crystal & space group & theory & result \\
\hline
Ho$_{2}$Be$_{2}$GeO$_{7}$ & P$\bar{4}$2$_{1}$m, no. 113 & DFT (r2SCAN) & ΔH$_{f}$ -3.15 eV atom⁻¹ \\
Sc$_{3}$RhGa$_{5}$ & P$\bar{6}$2m, no. 189 & DFT (r2SCAN) & ⟨V$_{Bader}$⟩(Sc) 11.7 Å3; ⟨V$_{Bader}$⟩(Rh) 21.8 Å3; ⟨V$_{Bader}$⟩(Ga) 19.7 Å3 \\